formula; space group; case; theory; remark; result
HfZr2SiO8; P-4m2, #115; -; SevenNet-0 (machine-learned potential); -; cell volume per atom 11 Å³ per atom
CdGa2As2; Cmmm, #65; -; DFT (PBEsol); doubtful; density of states within about 0.2 eV of the Fermi energy 0.384 states/eV per atom
In2B3N3As2; Cm; at 5 GPa; DFT (PBE); -; cell volume per atom 13 Å³ per atom
HfZrMoN3; P3m1, #156; -; DFT (LDA); -; density of states within about 0.4 eV of the Fermi energy 0.417 states/eV per atom
GeSiN2O; P2_1, #4; ε_biax = +2.4% in the (001) plane; DFT (PBEsol); -; electron effective mass m* 0.41 mₑ
Mn7ZnO12; R-3, #148; -; DFT (r2SCAN); -; magnetization M 1.4 μB per atom
ordered Hf0.875Zr0.125C; C2/m, #12; pressure: 10 GPa; DFT (PBE); -; cell volume per atom 12 Å³ per atom
SiC2; P-3m1, #164; ε_biax = +1% in the (0001) plane; PBEsol0; -; computed lowest direct bandgap 3.861 eV